Calculated properties

Within r²SCAN+rVV10, a free-standing (100) film of 6 cation layers cut from antipolar orthorhombic (Pbca) HfO2 (indexed on a 10.0 × 5.2 × 5.0 Å cell, with 2 × (O replaced by NH) on each face per 26 Å² cell) (remark: not checked against measurements) is found to have a surface stress f along the 5.04 Å cell axis (f > 0 for tension) of -6.12 N/m, a surface stress component perpendicular to the 5.04 Å axis (positive in tension) of -1.23 N/m and an absolute in-plane shear surface stress parallel to the 5.04 Å cell edge of 0.00 N/m.
an unsupported (100) nanosheet comprising 5 cationic layers of orthorhombic Pca21-Hf0.5Zr0.5O2 (adsorbate-free, polar along c, Hf and Zr ordered in alternate layers) was studied in r²SCAN+rVV10 (remark: not checked against measurements), where its surface stress f along the 5.04 Å cell axis (f > 0 for tension) equals 1.02 N/m, its surface stress component perpendicular to the 5.04 Å axis (positive in tension) equals 0.93 N/m and its absolute in-plane shear surface stress parallel to the 5.04 Å cell edge equals 0.20 N/m.